First-principles data

r2SCAN+rVV10 gives Co4GaMn3 (I4/mmm, No. 139) a density of states within about 0.2 eV of the Fermi level of 0.689 states/eV per atom, a spin polarisation near the Fermi level of 60.73 % and a largest spin moment on one atom of 3.171 μB.

N12 predicts that a (110)-oriented CoMnRuSn surface (F-43m, No. 216) (8.6 Å thick film) has a density of states within about 0.2 eV of the Fermi level of 1.012 states/eV per atom, a spin polarisation near the Fermi level of 31.17 % and a largest spin moment on one atom of 3.198 μB.

r2SCAN+rVV10 gives a (11-20)-oriented AgIn5Ni2Pd2 surface (P3m1, No. 156) (6.6 Å thick film) (remark: doubtful) a density of states within about 0.2 eV of the Fermi level of 0.545 states/eV per atom.

r2SCAN+SOC gives a (100)-oriented CaHfIr surface (P4/nmm, No. 129) (6.7 Å thick film) a density of states within about 0.2 eV of the Fermi level of 0.953 states/eV per atom.

r2SCAN+SOC predicts that a (001)-oriented Ag2Au6In surface (C2/m, No. 12) (8.2 Å thick film) has a density of states within about 0.2 eV of the Fermi level of 0.323 states/eV per atom.

PBEsol predicts that a slab cut parallel to the (010) plane of silver(II,III) oxide (approximately 9 Å thick, with S on the outermost O sites) has a density of states within about 0.2 eV of the Fermi level of 0.424 states/eV per atom.

r2SCAN gives a (010)-oriented AlTi2 surface (Pnma, No. 62) (9.0 Å thick film) a density of states within about 0.2 eV of the Fermi level of 1.148 states/eV per atom.

SG4 predicts that a (10-11)-oriented iridium surface (R-3m, No. 166) (11.7 Å thick film) has a density of states within about 0.2 eV of the Fermi level of 1.273 states/eV per atom.

PBEsol predicts that MoRu (C2, No. 5) has a density of states within about 0.2 eV of the Fermi level of 0.961 states/eV per atom.

HSE06 predicts that a slab cut parallel to the (11-20) plane of CIrV2 (thickness: approx. 7 Å, indexing: ordered cell, substitution: Cu for outermost Ir) has a density of states within about 0.2 eV of the Fermi level of 0.404 states/eV per atom.

r2SCAN gives a (010)-oriented Mo4TaW3 surface (Immm, No. 71) (4.5 Å thick film) a density of states within about 0.2 eV of the Fermi level of 0.938 states/eV per atom.

r2SCAN+rVV10 gives a (101)-oriented GeTh2 surface (I4/mcm, No. 140) (11.6 Å thick film) a density of states within about 0.2 eV of the Fermi level of 0.933 states/eV per atom.

rev-vdW-DF2+U+SOC gives a (101)-oriented B2Fe2Gd surface (I4/mmm, No. 139) (13.4 Å thick film) a density of states within about 0.2 eV of the Fermi level of 0.653 states/eV per atom, a largest spin moment on one atom of 6.841 μB and a largest orbital moment on one atom, in size of 0.041 μB.

WC gives a (0001)-oriented Rh3Ta surface (P6_3/mmc, No. 194) (11.0 Å thick film) a density of states within about 0.2 eV of the Fermi level of 1.163 states/eV per atom.

r2SCAN gives CaRuCoAs2 (I-4m2) a density of states within about 0.2 eV of the Fermi level of 0.402 states/eV per atom.

HSE06 gives TlFeSe2 (C2/m) (remark: not the ground state; doubtful) a density of states within about 0.2 eV of the Fermi level of 0.314 states/eV per atom.

PBEsol gives a (110)-oriented RuTa4W surface (P4/mmm, No. 123) (9.0 Å thick film) a density of states within about 0.2 eV of the Fermi level of 0.808 states/eV per atom.

HSE06 gives a (110)-oriented Cu4HfY surface (P4/mmm, No. 123) (9.4 Å thick film) a density of states within about 0.2 eV of the Fermi level of 0.524 states/eV per atom.

PBEsol gives a (001)-oriented Au3Pd4Ta2 surface (C2/m, No. 12) (16.3 Å thick film) a density of states within about 0.2 eV of the Fermi level of 0.476 states/eV per atom.

r2SCAN predicts that BiTi (P4/nmm, No. 129) has a density of states within about 0.2 eV of the Fermi level of 0.698 states/eV per atom and a mean Fermi velocity of 4.570 10⁵ m/s.

r2SCAN gives the (10-10) surface of Cs2BiF6 (P-3m1) (5.6 Å film) (remark: doubtful: the average over energy may be far from the value at the Fermi level itself, and can even change the other way) a density of states within about 0.2 eV of the Fermi level of 0.570 states/eV per atom.

HSEsol gives a (100)-oriented ThCr2Si2-type Fe2Ge2Tb surface (I4/mmm, No. 139) (5.9 Å thick film) a density of states within about 0.2 eV of the Fermi level of 0.300 states/eV per atom, a spin polarisation near the Fermi level of 29.19 % and a largest spin moment on one atom of 6.043 μB.

HSE06 predicts that Fe5Co3Pd2 (P4/mmm) has a density of states within about 0.2 eV of the Fermi level of 0.270 states/eV per atom, a spin polarisation near the Fermi level of -26.61 % and a largest spin moment on one atom of 3.465 μB.

r2SCAN gives a (11-20)-oriented CMo2Ta surface (P6_3/mmc, No. 194) (4.5 Å thick film) a density of states within about 0.2 eV of the Fermi level of 1.019 states/eV per atom.

r2SCAN+SOC predicts that a (010)-oriented BiSc5 surface (Cmmm, No. 65) (20.9 Å thick film) has a density of states within about 0.2 eV of the Fermi level of 1.823 states/eV per atom.

PBEsol predicts that a (110)-oriented Ir5TaW4 surface (P4/mmm, No. 123) (7.8 Å thick film) has a density of states within about 0.2 eV of the Fermi level of 0.963 states/eV per atom.

HSEsol gives the (100) surface of BaSn2Ge2 (I4/mmm) (4.9 Å film) a density of states within about 0.2 eV of the Fermi level of 0.429 states/eV per atom.

r2SCAN predicts that the (001) surface of Au5Ag2 (C2/c) (3.7 Å film) has a density of states within about 0.2 eV of the Fermi level of 0.343 states/eV per atom.

PBEsol predicts that Y2Hf2N3 (C2/m) has a density of states within about 0.2 eV of the Fermi level of 0.333 states/eV per atom.

r2SCAN gives a (100)-oriented AlCuGa surface (P4/nmm, No. 129) (16.3 Å thick film) a density of states within about 0.2 eV of the Fermi level of 0.320 states/eV per atom.

LDA gives a (100)-oriented Mn4Si2Y surface (Cmmm, No. 65) (9.6 Å thick film) a density of states within about 0.2 eV of the Fermi level of 0.924 states/eV per atom.

optB86b-vdW predicts that Nb4Ti (C2/m, No. 12) has a density of states within about 0.2 eV of the Fermi level of 1.514 states/eV per atom.